MgCd4Hg3S8 [P3m1, No. 156], neutral Hg-on-Cd antisite defect (site 4 of 4), 48-atom cell, from the pure elements by r²SCAN => defect formation enthalpy ΔHf 1.22 eV
TaMoSe3Te [Pmm2, No. 25], neutral Mo-on-Ta antisite defect (next to 6 Se), 24-atom cell, from the pure elements by OFR2 (remark: doubtful: it includes the strain energy of another functional's geometry) => defect formation enthalpy ΔHf 0.52 eV
Mo2GaB [P63/mmc], neutral Mo vacancy, 32-atom cell, from the pure elements by PBEsol => defect formation enthalpy ΔHf 2.46 eV
Ba2Se3S [P1, No. 1], neutral Se vacancy (site 3 of 3), 36-atom cell, from the pure elements by MACE-MPA-0 (machine-learned potential) => defect formation enthalpy ΔHf 0.74 eV
Ag2RhBr6 [P-31m, No. 162], neutral O at an interstitial site, 27-atom cell, from the pure elements by rVV10 => defect formation enthalpy ΔHf 0.43 eV
Ga6Al2P3As5 [Pm, No. 6], neutral Al-on-P antisite defect (site 1 of 3), 32-atom cell, from the pure elements by mBEEF (remark: doubtful: it includes the strain energy of another functional's geometry) => defect formation enthalpy ΔHf 2.80 eV
Ca2ScPd3As4 [P-4m2, No. 115], neutral As vacancy (site 2 of 3), 40-atom cell, from the pure elements by SevenNet-0 (machine-learned potential) => defect formation enthalpy ΔHf -0.02 eV
TaTe5 [Cmcm, No. 63], neutral Ta-on-Te antisite defect (2-fold site), 36-atom cell, Ta-rich by PET-OMat-S (machine-learned potential) (remark: doubtful: it includes the strain energy of another functional's geometry) => defect formation enthalpy ΔHf 1.17 eV
In6AlSb7 [Imm2, No. 44], neutral Sb vacancy (site 1 of 4), 28-atom cell, from the pure elements by HSE06 (remark: doubtful: it includes the strain energy of another functional's geometry) => defect formation enthalpy ΔHf 2.75 eV
MnV2ZrO6 [R3], neutral Mn-on-Zr antisite, 40-atom cell, from the pure elements by HSE06 (remark: doubtful: it includes the strain energy of another functional's geometry) => defect formation enthalpy ΔHf 5.60 eV
Mo6CoPt [P4/mmm, No. 123], neutral C at an interstitial site, 32-atom cell, from the pure elements by optB88-vdW (remark: doubtful: it includes the strain energy of another functional's geometry) => defect formation enthalpy ΔHf -0.36 eV
Ti5Co6Cu [C2/m], neutral Co vacancy (14-fold site), 24-atom cell, from the pure elements by PBEsol => defect formation enthalpy ΔHf 1.22 eV
CoNi2CuAl4 [R-3m, No. 166], neutral Al-on-Ni antisite defect, 32-atom cell, from the pure elements by r²SCAN => defect formation enthalpy ΔHf 2.04 eV
Ta2WSi2 [P4/mbm, No. 127], neutral W vacancy, 30-atom cell, from the pure elements by PBEsol => defect formation enthalpy ΔHf 1.84 eV
Hf6PdGa2 [P-62m, No. 189], neutral Ga vacancy, 27-atom cell, from the pure elements by AM05 (remark: doubtful: it includes the strain energy of another functional's geometry) => defect formation enthalpy ΔHf 3.62 eV
Ge2Bi2S2Te3 [R3m, No. 160], neutral Te vacancy (next to 3 Ge), 36-atom cell, from the pure elements by HSE06 (remark: doubtful: it includes the strain energy of another functional's geometry) => defect formation enthalpy ΔHf 2.45 eV